Relaxed structures from a DFT study of acetic acid adsorbed on GaN(10-10), with one F on each top Ga and one H on each top N

They can include metastable forms and reference structures, such as a clean host or a free molecule. Learned potentials proposed many of the starting structures, and made any amorphous part.

A slab (C2F12Ga48H16N48O2), relaxed in r2SCAN+rVV10 with the first 60 atoms held:
128
Lattice="10.8451 0 0 -4.9375 9.0948 0 0 0 33" pbc="T T F"
F 1.775 0.061 5
F 4.566 1.577 5.001
F 7.358 3.093 5.001
F -0.695 4.609 5
F 2.098 6.124 5
F 4.889 7.641 5
H 8.356 1.256 5.646
H 0.303 2.772 5.646
H 3.095 4.287 5.646
H 5.887 5.803 5.646
H -2.166 7.319 5.646
H 0.626 8.835 5.646
Ga 1.409 0.735 6.594
N 8.537 0.923 6.599
Ga 4.201 2.25 6.594
N 0.484 2.439 6.599
Ga 6.993 3.766 6.594
N 3.276 3.954 6.599
Ga -1.06 5.282 6.594
N 6.068 5.47 6.599
Ga 1.732 6.798 6.594
N -1.985 6.986 6.599
Ga 4.524 8.314 6.594
N 0.807 8.502 6.599
Ga 6.811 0.772 7.478
N 3.098 0.953 7.52
Ga -1.242 2.288 7.478
N 5.89 2.469 7.52
Ga 1.55 3.803 7.478
N -2.163 3.984 7.52
Ga 4.343 5.319 7.478
N 0.629 5.5 7.52
Ga -3.711 6.835 7.478
N 3.421 7.016 7.52
Ga -0.918 8.351 7.478
N -4.632 8.532 7.52
Ga 0 0 9.345
N 7.122 0.199 9.311
Ga 2.792 1.516 9.345
N -0.931 1.714 9.311
Ga 5.585 3.031 9.345
N 1.862 3.23 9.311
Ga -2.469 4.547 9.345
N 4.654 4.746 9.312
Ga 0.324 6.063 9.345
N -3.399 6.262 9.311
Ga 3.116 7.579 9.345
N -0.607 7.777 9.311
Ga 5.423 0 10.237
Ga 8.214 1.516 10.238
Ga 0.162 3.032 10.237
Ga 2.954 4.548 10.237
Ga 5.746 6.063 10.238
Ga -2.307 7.579 10.237
N 1.7 0.198 10.264
N 4.492 1.714 10.264
N 7.284 3.23 10.265
N -0.769 4.745 10.264
N 2.023 6.261 10.264
N 4.816 7.777 10.264
Ga 1.397 0.758 12.095
N 8.519 0.956 12.07
Ga 4.188 2.277 12.093
N 0.467 2.471 12.069
Ga 6.981 3.791 12.096
N 3.259 3.99 12.07
Ga -1.073 5.306 12.095
N 6.052 5.504 12.073
Ga 1.717 6.822 12.093
N -2.006 7.017 12.073
Ga 4.511 8.336 12.095
N 0.788 8.535 12.068
Ga 6.816 0.76 12.984
N 3.099 0.96 13.015
Ga -1.232 2.272 12.99
N 5.887 2.474 13.019
Ga 1.558 3.793 12.986
N -2.164 3.987 13.021
Ga 4.35 5.309 12.99
N 0.626 5.505 13.019
Ga -3.703 6.82 12.997
N 3.415 7.018 13.015
Ga -0.913 8.339 12.988
N -4.633 8.531 13.014
Ga 0 0.003 14.849
N 7.118 0.195 14.808
Ga 2.789 1.539 14.845
N -0.921 1.702 14.814
Ga 5.579 3.054 14.849
N 1.867 3.233 14.81
N 4.661 4.752 14.819
Ga 0.309 6.079 14.85
N 7.445 6.255 14.836
Ga 3.095 7.593 14.844
N -0.61 7.775 14.811
Ga -2.474 4.559 14.852
N 1.734 0.176 15.697
Ga 8.231 1.484 15.729
N 4.513 1.691 15.726
Ga 0.179 3.004 15.736
N 7.309 3.188 15.717
Ga 2.965 4.531 15.733
N -0.748 4.705 15.722
N 2.032 6.231 15.729
N 4.811 7.743 15.704
Ga 0.492 9.077 15.73
Ga 5.755 6.063 15.754
Ga -2.301 7.564 15.753
H 1.505 0.431 16.665
H 4.33 2.02 16.68
H 7.128 3.503 16.674
H -0.923 5.044 16.673
H 1.855 6.564 16.682
H 4.699 8.076 16.667
F 8.556 0.857 17.349
F 3.323 3.886 17.344
F 6.064 5.226 17.325
F -1.827 6.845 17.313
F 0.835 8.436 17.345
F 0.539 2.39 17.356
O -4.337 8.043 17.873
H 6.481 5.968 18.783
C -3.973 7.775 19.014
O 6.796 6.556 19.509
H 1.239 0.685 19.653
H -2.293 8.712 19.839
C -3.38 8.78 19.939
H -3.632 8.562 20.974

A slab (C2F12Ga48H16N48O2), relaxed in r2SCAN+rVV10 with the first 60 atoms held:
128
Lattice="10.8451 0 0 -4.9375 9.0948 0 0 0 33" pbc="T T F"
F 1.775 0.061 5
F 4.566 1.577 5.001
F 7.358 3.093 5.001
F -0.695 4.609 5
F 2.098 6.124 5
F 4.889 7.641 5
H 8.356 1.256 5.646
H 0.303 2.772 5.646
H 3.095 4.287 5.646
H 5.887 5.803 5.646
H -2.166 7.319 5.646
H 0.626 8.835 5.646
Ga 1.409 0.735 6.594
N 8.537 0.923 6.599
Ga 4.201 2.25 6.594
N 0.484 2.439 6.599
Ga 6.993 3.766 6.594
N 3.276 3.954 6.599
Ga -1.06 5.282 6.594
N 6.068 5.47 6.599
Ga 1.732 6.798 6.594
N -1.985 6.986 6.599
Ga 4.524 8.314 6.594
N 0.807 8.502 6.599
Ga 6.811 0.772 7.478
N 3.098 0.953 7.52
Ga -1.242 2.288 7.478
N 5.89 2.469 7.52
Ga 1.55 3.803 7.478
N -2.163 3.984 7.52
Ga 4.343 5.319 7.478
N 0.629 5.5 7.52
Ga -3.711 6.835 7.478
N 3.421 7.016 7.52
Ga -0.918 8.351 7.478
N -4.632 8.532 7.52
Ga 0 0 9.345
N 7.122 0.199 9.311
Ga 2.792 1.516 9.345
N -0.931 1.714 9.311
Ga 5.585 3.031 9.345
N 1.862 3.23 9.311
Ga -2.469 4.547 9.345
N 4.654 4.746 9.312
Ga 0.324 6.063 9.345
N -3.399 6.262 9.311
Ga 3.116 7.579 9.345
N -0.607 7.777 9.311
Ga 5.423 0 10.237
Ga 8.214 1.516 10.238
Ga 0.162 3.032 10.237
Ga 2.954 4.548 10.237
Ga 5.746 6.063 10.238
Ga -2.307 7.579 10.237
N 1.7 0.198 10.264
N 4.492 1.714 10.264
N 7.284 3.23 10.265
N -0.769 4.745 10.264
N 2.023 6.261 10.264
N 4.816 7.777 10.264
Ga 1.395 0.758 12.095
N 8.518 0.956 12.069
Ga 4.188 2.274 12.095
N 0.466 2.471 12.069
Ga 6.979 3.791 12.095
N 3.258 3.987 12.07
Ga -1.074 5.305 12.095
N 6.05 5.504 12.069
Ga 1.72 6.822 12.096
N -2.002 7.02 12.072
Ga 4.511 8.338 12.095
N 0.789 8.535 12.072
Ga 6.819 0.759 12.987
N 3.097 0.952 13.018
Ga -1.236 2.277 12.987
N 5.889 2.471 13.018
Ga 1.555 3.792 12.986
N 8.676 3.988 13.019
Ga 4.348 5.31 12.987
N 0.626 5.505 13.012
Ga -3.704 6.822 12.988
N 3.42 7.023 13.022
Ga -0.909 8.334 12.994
N -4.634 8.535 13.02
Ga -0.01 0.018 14.85
N 7.123 0.195 14.817
Ga 2.778 1.535 14.844
N 9.912 1.71 14.81
Ga 5.573 3.054 14.846
N 1.861 3.227 14.811
N 4.657 4.748 14.81
N -3.398 6.261 14.814
N -0.598 7.768 14.831
Ga 8.364 4.562 14.853
Ga 0.324 6.063 14.852
Ga 3.109 7.593 14.859
N 1.716 0.171 15.72
Ga 8.226 1.498 15.736
N 4.502 1.69 15.713
Ga 0.173 3.013 15.737
N 7.295 3.197 15.73
Ga 2.962 4.526 15.736
N -0.76 4.703 15.701
Ga 5.757 6.044 15.737
N 2.051 6.23 15.711
Ga -2.301 7.561 15.736
N 4.836 7.749 15.734
Ga 0.491 9.091 15.719
H 1.536 0.501 16.674
H 4.325 2.022 16.667
H 7.112 3.532 16.681
H -0.833 5.021 16.675
H 1.811 6.45 16.687
H 4.657 8.082 16.687
F 8.575 0.834 17.341
F 0.507 2.303 17.326
F 3.371 3.834 17.314
F 6.134 5.381 17.336
F -1.999 6.985 17.382
F 0.833 8.629 17.412
O 0.575 5.633 18
H 0.459 7.761 18.83
C 0.079 5.947 19.077
O 0.115 7.18 19.544
H -0.361 3.967 19.706
H -1.714 5.122 19.775
C -0.644 4.986 19.956
H -0.461 5.203 21.006

A slab (C2F12Ga48H16N48O2), relaxed in r2SCAN+rVV10 with the first 60 atoms held:
128
Lattice="10.8451 0 0 -4.9375 9.0948 0 0 0 33" pbc="T T F"
F 1.775 0.061 5
F 4.566 1.577 5.001
F 7.358 3.093 5.001
F -0.695 4.609 5
F 2.098 6.124 5
F 4.889 7.641 5
H 8.356 1.256 5.646
H 0.303 2.772 5.646
H 3.095 4.287 5.646
H 5.887 5.803 5.646
H -2.166 7.319 5.646
H 0.626 8.835 5.646
Ga 1.409 0.735 6.594
N 8.537 0.923 6.599
Ga 4.201 2.25 6.594
N 0.484 2.439 6.599
Ga 6.993 3.766 6.594
N 3.276 3.954 6.599
Ga -1.06 5.282 6.594
N 6.068 5.47 6.599
Ga 1.732 6.798 6.594
N -1.985 6.986 6.599
Ga 4.524 8.314 6.594
N 0.807 8.502 6.599
Ga 6.811 0.772 7.478
N 3.098 0.953 7.52
Ga -1.242 2.288 7.478
N 5.89 2.469 7.52
Ga 1.55 3.803 7.478
N -2.163 3.984 7.52
Ga 4.343 5.319 7.478
N 0.629 5.5 7.52
Ga -3.711 6.835 7.478
N 3.421 7.016 7.52
Ga -0.918 8.351 7.478
N -4.632 8.532 7.52
Ga 0 0 9.345
N 7.122 0.199 9.311
Ga 2.792 1.516 9.345
N -0.931 1.714 9.311
Ga 5.585 3.031 9.345
N 1.862 3.23 9.311
Ga -2.469 4.547 9.345
N 4.654 4.746 9.312
Ga 0.324 6.063 9.345
N -3.399 6.262 9.311
Ga 3.116 7.579 9.345
N -0.607 7.777 9.311
Ga 5.423 0 10.237
Ga 8.214 1.516 10.238
Ga 0.162 3.032 10.237
Ga 2.954 4.548 10.237
Ga 5.746 6.063 10.238
Ga -2.307 7.579 10.237
N 1.7 0.198 10.264
N 4.492 1.714 10.264
N 7.284 3.23 10.265
N -0.769 4.745 10.264
N 2.023 6.261 10.264
N 4.816 7.777 10.264
Ga 1.395 0.757 12.095
N 8.517 0.956 12.069
Ga 4.189 2.274 12.095
N 0.466 2.472 12.07
Ga 6.98 3.793 12.094
N 3.259 3.987 12.069
Ga -1.072 5.306 12.095
N 6.051 5.505 12.071
Ga 1.719 6.822 12.095
N -2.001 7.019 12.072
Ga 4.509 8.338 12.093
N 0.787 8.533 12.072
Ga 6.816 0.76 12.989
N 3.097 0.953 13.013
Ga 9.608 2.276 12.984
N 5.891 2.475 13.015
Ga 1.56 3.788 12.99
N -2.166 3.99 13.019
Ga 4.349 5.308 12.986
N 0.628 5.503 13.02
Ga -3.702 6.824 12.99
N 3.418 7.02 13.019
Ga -0.911 8.336 12.996
N 6.207 8.534 13.015
Ga 10.824 0.014 14.843
N 7.119 0.196 14.813
Ga 2.792 1.519 14.849
N 9.91 1.711 14.808
Ga 5.581 3.054 14.846
N 1.871 3.218 14.814
Ga -2.474 4.569 14.849
N 4.659 4.748 14.812
N -3.392 6.268 14.819
Ga 3.1 7.595 14.85
N -0.607 7.771 14.833
Ga 0.318 6.075 14.851
N 1.696 0.163 15.701
Ga 8.222 1.498 15.73
N 4.526 1.692 15.698
Ga 0.178 3 15.729
N 7.305 3.207 15.727
Ga 2.971 4.52 15.737
N -0.744 4.704 15.718
Ga 5.757 6.047 15.733
N 2.043 6.221 15.721
N 4.824 7.747 15.729
Ga -2.297 7.579 15.751
Ga 0.49 9.079 15.755
H 1.585 0.498 16.664
H 4.297 1.948 16.665
H 7.122 3.535 16.681
H -0.923 5.02 16.675
H 1.867 6.562 16.672
H 4.646 8.08 16.682
F 8.57 0.854 17.343
F 6.119 5.404 17.344
F -1.978 6.755 17.328
F 0.951 8.354 17.315
F 0.503 2.375 17.35
F 3.326 3.91 17.359
O 3.369 0.494 17.874
H -1.591 7.517 18.788
C 3.631 0.246 19.046
O -1.36 8.117 19.534
H 3.751 2.266 19.679
C 4.061 1.283 20.025
H 5.153 1.253 20.083
H 3.672 1.069 21.018

A slab (C2F12Ga48H16N48O2), relaxed in r2SCAN+rVV10 with the first 60 atoms held:
128
Lattice="10.8451 0 0 -4.9375 9.0948 0 0 0 33" pbc="T T F"
F 1.775 0.061 5
F 4.566 1.577 5.001
F 7.358 3.093 5.001
F -0.695 4.609 5
F 2.098 6.124 5
F 4.889 7.641 5
H 8.356 1.256 5.646
H 0.303 2.772 5.646
H 3.095 4.287 5.646
H 5.887 5.803 5.646
H -2.166 7.319 5.646
H 0.626 8.835 5.646
Ga 1.409 0.735 6.594
N 8.537 0.923 6.599
Ga 4.201 2.25 6.594
N 0.484 2.439 6.599
Ga 6.993 3.766 6.594
N 3.276 3.954 6.599
Ga -1.06 5.282 6.594
N 6.068 5.47 6.599
Ga 1.732 6.798 6.594
N -1.985 6.986 6.599
Ga 4.524 8.314 6.594
N 0.807 8.502 6.599
Ga 6.811 0.772 7.478
N 3.098 0.953 7.52
Ga -1.242 2.288 7.478
N 5.89 2.469 7.52
Ga 1.55 3.803 7.478
N -2.163 3.984 7.52
Ga 4.343 5.319 7.478
N 0.629 5.5 7.52
Ga -3.711 6.835 7.478
N 3.421 7.016 7.52
Ga -0.918 8.351 7.478
N -4.632 8.532 7.52
Ga 0 0 9.345
N 7.122 0.199 9.311
Ga 2.792 1.516 9.345
N -0.931 1.714 9.311
Ga 5.585 3.031 9.345
N 1.862 3.23 9.311
Ga -2.469 4.547 9.345
N 4.654 4.746 9.312
Ga 0.324 6.063 9.345
N -3.399 6.262 9.311
Ga 3.116 7.579 9.345
N -0.607 7.777 9.311
Ga 5.423 0 10.237
Ga 8.214 1.516 10.238
Ga 0.162 3.032 10.237
Ga 2.954 4.548 10.237
Ga 5.746 6.063 10.238
Ga -2.307 7.579 10.237
N 1.7 0.198 10.264
N 4.492 1.714 10.264
N 7.284 3.23 10.265
N -0.769 4.745 10.264
N 2.023 6.261 10.264
N 4.816 7.777 10.264
Ga 1.395 0.757 12.095
N 8.519 0.957 12.069
Ga 4.19 2.275 12.096
N 0.467 2.472 12.072
Ga 6.98 3.791 12.096
N 3.258 3.987 12.071
Ga -1.073 5.305 12.095
N 6.05 5.503 12.07
Ga 1.719 6.821 12.095
N -2.003 7.018 12.069
Ga 4.51 8.338 12.094
N 0.79 8.534 12.07
Ga 6.817 0.762 12.987
N 3.095 0.957 13.011
Ga -1.235 2.275 12.988
N 5.889 2.476 13.021
Ga 1.56 3.787 12.992
N -2.165 3.988 13.02
Ga 4.35 5.306 12.988
N 0.628 5.5 13.018
Ga -3.704 6.824 12.988
N 3.42 7.019 13.018
Ga -0.913 8.339 12.987
N 6.208 8.535 13.018
N 7.126 0.2 14.809
N -0.928 1.714 14.815
N 1.871 3.22 14.827
N 4.654 4.742 14.818
Ga 0.31 6.082 14.844
N 7.445 6.259 14.812
Ga 3.105 7.6 14.846
N -0.608 7.773 14.812
Ga 10.833 0.014 14.851
Ga 2.793 1.516 14.85
Ga 5.579 3.046 14.857
Ga -2.477 4.566 14.85
N 1.707 0.157 15.701
Ga 8.226 1.496 15.735
N 4.522 1.682 15.705
Ga 0.171 3.013 15.737
N 7.306 3.202 15.733
Ga 2.959 4.54 15.72
N -0.751 4.716 15.721
Ga 5.758 6.046 15.736
N 2.035 6.236 15.713
Ga -2.295 7.562 15.742
N 4.827 7.745 15.729
Ga 0.495 9.073 15.736
H 1.623 0.479 16.672
H 4.281 1.9 16.682
H 7.126 3.534 16.686
H -0.932 5.048 16.674
H 1.857 6.569 16.667
H 4.645 8.08 16.681
F 8.603 0.839 17.336
F 6.101 5.38 17.342
F -1.96 6.843 17.327
F 0.91 8.381 17.313
F 0.501 2.434 17.377
F 3.282 4.06 17.413
O 3.097 1.02 17.991
H 2.901 3.15 18.805
C 2.701 1.312 19.113
O 2.665 2.556 19.552
H -2.455 8.404 19.779
C 2.195 0.309 20.093
H 1.105 0.385 20.123
H 2.562 0.53 21.094
